{"formula": "Na3Li3Ti2F12", "sg": "P-1", "xc": "r²SCAN+U", "mean Bader charge (Na) [e]": 0.91, "mean Bader charge (Li) [e]": 0.91, "mean Bader charge (Ti) [e]": 2.20, "mean Bader charge (F) [e]": -0.82}
{"formula": "AgGaSr", "sg": "P63/mmc, No. 194", "xc": "r2SCAN", "mean Bader charge (Sr) [e]": 1.38, "mean Bader charge (Ag) [e]": -0.90, "mean Bader charge (Ga) [e]": -0.48}
{"formula": "divanadium trioxide (V2O3)", "sg": "C2/c, No. 15", "xc": "r²SCAN+U", "mean Bader charge (V) [e]": 1.94, "mean Bader charge (O) [e]": -1.29}
{"formula": "CrS4V", "sg": "P-6m2, No. 187", "xc": "r²SCAN+rVV10", "mean Bader charge (Cr) [e]": 1.30, "mean Bader charge (V) [e]": 1.51, "mean Bader charge (S) [e]": -0.70}
{"formula": "Mo2NbTa2Ti4", "sg": "P-1, No. 2", "xc": "r2SCAN", "mean Bader charge (Ti) [e]": 0.92, "mean Bader charge (Ta) [e]": -0.30, "mean Bader charge (Nb) [e]": -0.41, "mean Bader charge (Mo) [e]": -1.33}
{"formula": "H6KN3Sr", "sg": "P21/c, No. 14", "xc": "r2SCAN", "mean Bader charge (K) [e]": 0.83, "mean Bader charge (Sr) [e]": 1.59, "mean Bader charge (N) [e]": -1.39, "mean Bader charge (H) [e]": 0.29}
{"formula": "Ag7Se2Te2", "sg": "Cm, No. 8", "xc": "r2SCAN", "mean Bader charge (Ag) [e]": 0.23, "mean Bader charge (Te) [e]": -0.28, "mean Bader charge (Se) [e]": -0.52}
{"formula": "Br5K2MgNa", "sg": "Cmc21, No. 36", "xc": "r²SCAN+rVV10", "mean Bader charge (K) [e]": 0.85, "mean Bader charge (Na) [e]": 0.87, "mean Bader charge (Mg) [e]": 1.70, "mean Bader charge (Br) [e]": -0.85}
{"formula": "PbCo2(HPO3)3", "sg": "Cm", "xc": "r²SCAN+U", "mean Bader charge (Pb) [e]": 1.56, "mean Bader charge (Co) [e]": 1.48, "mean Bader charge (H) [e]": -0.59, "mean Bader charge (P) [e]": 3.66, "mean Bader charge (O) [e]": -1.53}
{"formula": "Co4GaTi3", "sg": "R-3m, No. 166", "xc": "r2SCAN", "mean Bader charge (Ti) [e]": 1.36, "mean Bader charge (Co) [e]": -0.99, "mean Bader charge (Ga) [e]": -0.10}
{"formula": "InMnTe3Y", "sg": "P21/m, No. 11", "xc": "r²SCAN+rVV10", "mean Bader charge (Y) [e]": 1.84, "mean Bader charge (Mn) [e]": 0.86, "mean Bader charge (In) [e]": 0.58, "mean Bader charge (Te) [e]": -1.09}
{"formula": "Au8In2Sb", "sg": "C2/m", "xc": "r2SCAN", "mean Bader charge (Au) [e]": -0.29, "mean Bader charge (In) [e]": 0.89, "mean Bader charge (Sb) [e]": 0.57}
{"formula": "CeFO4V", "sg": "C2/m, No. 12", "xc": "r2SCAN", "mean Bader charge (Ce) [e]": 2.56, "mean Bader charge (V) [e]": 2.29, "mean Bader charge (O) [e]": -1.03, "mean Bader charge (F) [e]": -0.71}
{"formula": "BaCa2Mg", "sg": "I4/mmm, No. 139", "xc": "r2SCAN", "mean Bader charge (Ba) [e]": 0.76, "mean Bader charge (Ca) [e]": 0.30, "mean Bader charge (Mg) [e]": -1.36}
{"formula": "Cu2In2IrPtTi2", "sg": "P-4m2, No. 115", "xc": "r2SCAN", "mean Bader charge (Ti) [e]": 1.48, "mean Bader charge (Ir) [e]": -1.73, "mean Bader charge (Pt) [e]": -1.63, "mean Bader charge (Cu) [e]": -0.24, "mean Bader charge (In) [e]": 0.45}
{"formula": "CCuLiO3", "sg": "Ibca, No. 73", "xc": "r2SCAN", "mean Bader charge (Li) [e]": 0.91, "mean Bader charge (Cu) [e]": 0.63, "mean Bader charge (C) [e]": 2.36, "mean Bader charge (O) [e]": -1.30}